* Ti3Ta5C4 (P21): DFT-r2SCAN mean atomic volume 13.5 Å³ per atom
* Fm-3m MgS(100) on Cmcm InPO4(011): r²SCAN+rVV10 with HSE06 band edges Ev(film) - Ev(substrate) 1.61 eV, Ec(film) - Ec(substrate) 0.916 eV
* Im-3m Li(100) on P4/mmm Ba2Nb5O9(001): r²SCAN+rVV10 work of separation W_sep 1.93 J/m2, minimum atom–atom distance between film and substrate 1.89 angstrom, contact potential Vc -0.0618 eV
* orthorhombic YGe(010)/cubic C(111) Schottky contact: r²SCAN+rVV10 with HSE06 band edges (remark: this method failed a lab check: a barrier's change between two metals on one substrate) φBn 4.26 eV, φBp 1.04 eV
* C15 YNi2(111)/cubic SrO(100) stack, coincidence cell 2: r²SCAN+rVV10 minimum atom–atom distance between film and substrate 2.04 angstrom, interfacial dipole 2.79 eV
* trigonal Ni2In3(10-10)/hexagonal GaN(10-10) stack: r²SCAN+rVV10 minimum atom–atom distance between film and substrate 2.18 angstrom, interfacial dipole -0.499 eV
* cubic NaCl(100)/chalcopyrite MgGeP2(001) stack, coincidence cell 2: r²SCAN+rVV10 work of separation W_sep 0.403 J/m2, minimum atom–atom distance between film and substrate 2.61 angstrom, interfacial dipole -1.72 eV
* antiperovskite Ti3InN(100)/rock-salt LiI(100) stack: r²SCAN+rVV10 (remark: this method failed a lab check: work of separation) work of separation W_sep 0.815 J/m2
* orthorhombic K2PtS2(001) covered by cubic ZnS(110), coincidence cell 3: r²SCAN+rVV10 with HSE06 band edges Ev(film) - Ev(substrate) -3.09 eV, Ec(film) - Ec(substrate) -2.09 eV
* Fm-3m Rb2S(111) on Fm-3m K2Se(111): r²SCAN+rVV10 with HSE06 band edges Ev(film) - Ev(substrate) -0.141 eV, Ec(film) - Ec(substrate) -0.141 eV
* Fd-3m ZrMo2(111) on R-3c GaF3(01-12): r²SCAN+rVV10 minimum atom–atom distance between film and substrate 2.23 angstrom, interfacial dipole -2.79 eV
* CaCo2O4 (Cmcm): DFT-r2SCAN E_form -1.79 eV per atom